DFT results

InSn (Pmmn) by DFT-PBEsol -> volume 26 Å^3/atom